First-principles data

Crystal	Space group	Method	Elastic Debye temperature [K]
L12 Pd3V	-	DFT (PBEsol)	413.3
tetragonal ZrCu4Te4	I-42m	DFT (PBEsol)	243.8